* BiSbSe3 (C2/m): PBE+D3 (remark: doubtful: it includes the strain energy of another functional's geometry) ΔHf -0.28 eV per atom
* Y2GeSiO7 (Cm), +3% uniaxial strain along [001], other dimensions held: SevenNet-0 (machine-learned potential) elastic strain energy 6.668 meV atom⁻¹, uniaxial stress (tension positive) 5.056 GPa
* NbTiSe3Te (P3m1), +1.5% biaxial strain in the (0001) plane, other dimensions held: r2SCAN+rVV10 avg. NN distance rNN 2.637 Å, d_min(Nb–first shell) 2.599 Å, maximum first-shell bond length around niobium 2.815 Å
* B1 yttrium monobismuthide: PBEsol bulk modulus K 63 GPa